Computed values

At the HSE06 level, an O atom (bonded to 2 Si at 1.60 to 1.62 Å with an angle of 163°; 2.7 Å from the defect's centre; 3.8 Å into the amorphous SiO2 from the interface) at a Si dangling bond (backed by three O) with added CH3 (charge 0; 2.8 Å into the amorphous SiO2 from the interface) in a stack of SiO2 on Si(001) (remark: one small model of the interface) shows an IAO atomic charge of oxygen in the electronic ground state of -0.92 e.

At the HSE06 level, an O atom (bonded to 1 Si at 1.60 Å and 1 Ga at 1.83 Å with an angle of 124°; 3.6 Å from the defect's centre; 0.7 Å into the amorphous SiO2 from the interface) at an N vacancy with added 2 H (charge +1; 0.3 Å into the amorphous SiO2 from the interface) in a stack of SiO₂/GaN(11̄00) (remark: one small model of the interface; atoms move off their sites; a lower structure may be missing) shows an IAO atomic charge of oxygen in the electronic ground state of -0.87 e.

At the HSE06 level, an O atom (bonded to 1 H at 0.97 Å, 1 Ga at 1.91 Å and 1 Zn at 1.92 Å; bonded to the added H; 1.5 Å into the amorphous InGa3Zn2O8 from the interface) at Al on Ga's site with added H (charge +1; 1.4 Å into the amorphous InGa3Zn2O8 from the interface) in a stack of a-HfO₂/a-InGa₃Zn₂O₈ stack (remark: one small model of the interface) shows an IAO atomic charge of oxygen in the electronic ground state of -0.91 e.